Simulation summary

Formula & Space group & System & Method & γ$_{surf}$ [J m⁻²] \\
\hline
(010) Ga$_{15}$CrSi$_{16}$O$_{48}$ surface & Cm, monoclinic & - & r2SCAN meta-GGA & 1.6 \\
LaSnBi & Cmcm & (151) surface & r2SCAN+rVV10 & 1.0 \\